Calculated properties

trigonal Mg2LaS3 (space group No. 164) was studied in HSE, where its bulk modulus B equals 78 GPa.
Within GGA-PBEsol, monoclinic SrCa5P3At3 (space group No. 8) is found to have a bulk modulus B of 35 GPa.
ZrSe2I2 (space group C2/m) was studied in rVV10, where its bulk modulus B equals 21 GPa.
Within GGA-PBEsol, La2AgIn3 (space group Cm) is found to have a bulk modulus B of 63 GPa.
Ga3AlBAs5 (space group Imm2) was studied in GGA-PBEsol, where its bulk modulus B equals 79 GPa.
PbGe2Si3N8 (space group R-3m) was studied in GGA-PBEsol, where its bulk modulus B equals 224 GPa.
Within GGA-PBEsol, cubic ScTiCo4 (space group No. 216) is found to have a bulk modulus B of 204 GPa.
hexagonal CrAl5 (space group No. 182) was studied in r²SCAN, where its bulk modulus B equals 126 GPa.
Within rVV10, V2TeSe3 (space group P-3m1) is found to have a bulk modulus B of 37 GPa.
Within GGA-PBEsol, rhombohedral HgBe2S2Se (space group No. 160) is found to have a bulk modulus B of 72 GPa.
tetragonal Pd2PtSn (space group No. 123) was studied in rVV10, where its bulk modulus B equals 157 GPa.
Within EAM (force field), orthorhombic Ta3WNi2 (space group No. 42) is found to have a bulk modulus B of 196 GPa.
NaAlS2 (space group R-3m) was studied in GGA-PBEsol, where its bulk modulus B equals 63 GPa.
tetragonal MgNbPt2 (space group No. 123) was studied in LDA, where its bulk modulus B equals 199 GPa.
Within PET-MAD-S 1.6 (machine-learned potential), CsRb3Pt2H4 (space group Amm2) is found to have a bulk modulus B of 18 GPa.
Within GGA-PBEsol, trigonal CaBiPO6 (space group No. 149) is found to have a bulk modulus B of 111 GPa.